Computed values

[r²SCAN] Sr2MgTeO6 (R-3): electron density-of-states effective mass = 0.45 m0, hole density-of-states effective mass = 7.49 m0, minimum CB to CB+1 separation ΔE_min around the CBM = 2.97 eV, m*_e along the lightest axis = 0.43 m0, largest principal value of the conduction-band effective mass tensor = 0.48 m0, energy separation between the CBM and the opposite-spin conduction band edge = 0.00 eV
[r²SCAN] Ca2OBr2 (No. 11): electron density-of-states effective mass = 0.43 m0, hole density-of-states effective mass = 5.49 m0, minimum CB to CB+1 separation ΔE_min around the CBM = 0.04 eV, m*_e along the lightest axis = 0.40 m0, largest principal value of the conduction-band effective mass tensor = 0.56 m0, energy separation between the CBM and the opposite-spin conduction band edge = 0.00 eV
[r2SCAN, without spin-orbit coupling, at 300 K] Tl2Si2O5 (No. 60): electron density-of-states effective mass = 1.71 m0, hole density-of-states effective mass = 1.97 m0
[r²SCAN] SrAg2GeS4 (No. 121): electron density-of-states effective mass = 0.24 m0, hole density-of-states effective mass = 0.53 m0, minimum CB to CB+1 separation ΔE_min around the CBM = 1.91 eV, m*_e along the lightest axis = 0.21 m0, largest principal value of the conduction-band effective mass tensor = 0.36 m0, energy separation between the CBM and the opposite-spin conduction band edge = 0.00 eV
[a calculation of effective masses (r2SCAN on HSE06's structure, without spin-orbit coupling)] HfTa6TeO20 (No. 115): electron density-of-states effective mass = 0.86 m0, hole density-of-states effective mass = 1.36 m0, mean hole effective mass m_h* = 1.41 m0, minimum CB to CB+1 separation ΔE_min around the CBM = 1.88 eV, m*_e along the lightest axis = 0.48 m0, energy separation between the CBM and the opposite-spin conduction band edge = 0.00 eV
[r²SCAN] Ba3Hf3Si2O13 (No. 189): electron density-of-states effective mass = 3.68 m0, hole density-of-states effective mass = 11.74 m0, minimum CB to CB+1 separation ΔE_min around the CBM = 0.21 eV, m*_e along the lightest axis = 0.54 m0, largest principal value of the conduction-band effective mass tensor = 7.86 m0, energy separation between the CBM and the opposite-spin conduction band edge = 0.00 eV
[r²SCAN] Ag2Zn2SiO5 (No. 5): electron density-of-states effective mass = 0.29 m0, hole density-of-states effective mass = 13.09 m0, minimum CB to CB+1 separation ΔE_min around the CBM = 4.73 eV, m*_e along the lightest axis = 0.27 m0, largest principal value of the conduction-band effective mass tensor = 0.34 m0, energy separation between the CBM and the opposite-spin conduction band edge = 0.00 eV